First-principles data

[PET-MAD-S 1.6 (machine-learned potential)] WO2 (Fm-3m), (001) in-plane biaxial strain of -1%: E_strained − E_unstrained = 3.616 meV/atom, average of the two in-plane principal stresses (tension taken as positive) = -6.048 GPa